{"compound": "clean (0001) surface of ruthenium", "system": "bis(ethylcyclopentadienyl)ruthenium adsorbed on a full inhibitor layer of p-toluidine (bound by toluidine → C7H8N* + ½ H2; 1.9 per nm²), less one molecule per cell,, 1.57 nm² cell", "method": "r2SCAN+rVV10", "remark": "not checked against measurements", "energy change on adsorption of the intact molecule (negative if bound) [eV]": -2.36}
{"compound": "clean (110) surface of molybdenum", "system": "(cyclopentadienyl)indium adsorbed on a full inhibitor layer of (dimethylamino)trimethylsilane (bound by SiMe3(NMe2) → SiC5H14N* + ½ H2; 2.0 per nm²), 1.54 nm² cell", "method": "r2SCAN+rVV10", "remark": "not checked against measurements; it binds more strongly between the inhibitors", "energy change on adsorption of the intact molecule (negative if bound) [eV]": -0.42}
{"compound": "wurtzite-structure (B4) CoO(0001) with 5.7 bridging OH per nm², standing in for the native oxide of cobalt", "system": "(1,3-cyclohexadiene)(p-cymene)ruthenium adsorbed, 1.40 nm² cell", "method": "optB88-vdW//r2SCAN+rVV10", "remark": "not checked against measurements; this method nearly closes the oxide's gap", "energy change on adsorption of the intact molecule (negative if bound) [eV]": -1.31}
{"compound": "(2×1)-reconstructed Si(100) with each dimer capped by one NH2 and one H (NH2 groups all on the same side of the row)", "system": "tricarbonyl(trimethylenemethane)ruthenium adsorbed, 1.18 nm² cell", "method": "optB88-vdW//r2SCAN+rVV10", "remark": "not checked against measurements", "energy change on adsorption of the intact molecule (negative if bound) [eV]": -0.63}
{"compound": "bare Cu(111)", "system": "bis(acetylacetonato)dicarbonylruthenium adsorbed on a full inhibitor layer of butanethiol (bound by BuSH → C4H9S* + ½ H2; 6.1 per nm²), 1.48 nm² cell", "method": "r2SCAN+rVV10", "remark": "not checked against measurements", "energy change on adsorption of the intact molecule (negative if bound) [eV]": -0.40}
{"compound": "clean (110) surface of tungsten", "system": "H2 adsorbed on a full inhibitor layer of CF3COOH (bound by CF3COOH → C2OF3* + O* + ½ H2; 3.4 per nm²), 1.48 nm² cell", "method": "optB88-vdW//r2SCAN+rVV10", "remark": "r2SCAN+rVV10 missed its lab check on layers' densities and losses", "energy change on adsorption of the intact molecule (negative if bound) [eV]": 0.03}
{"compound": "OH-terminated amorphous HfO2 (6.7 OH nm⁻²)", "system": "tris(cyclopentadienyl)lanthanum adsorbed on a full inhibitor layer of (dimethylamino)trimethylsilane (bound by SiMe3(NMe2) + H* → SiC3H9* + C2H7N; 2.5 per nm²), less one molecule per cell,, 1.19 nm² cell", "method": "rev-vdW-DF2//r2SCAN+rVV10", "remark": "not checked against measurements; one patch of a glass that a learned potential made", "energy change on adsorption of the intact molecule (negative if bound) [eV]": -1.09}
{"compound": "bare TiN(100) surface", "system": "bis(cyclopentadienyl)cobalt adsorbed, 1.16 nm² cell", "method": "rev-vdW-DF2//r2SCAN+rVV10", "remark": "not checked against measurements", "energy change on adsorption of the intact molecule (negative if bound) [eV]": -0.79}